Calculated properties

rev-vdW-DF2//r2SCAN+rVV10 run on aminated m-HfO2(001) with 3.8 bridging NH2/nm² and 3.8 bridging OH/nm², reaction C6H6N* + H* → aniline at a full inhibitor layer of aniline (bound by aniline + NH2* → C6H6N* + NH3; 3.8 per nm²), 1.06 nm² surface unit cell (remark: r2SCAN+rVV10 missed its lab check on layers' densities and losses; the slab has a lower form) finished: activation energy = 0.77 eV, energy of reaction to the adsorbed products = -0.06 eV, reaction energy including product desorption = 1.43 eV, ΔE_des (gaseous product) = 1.48 eV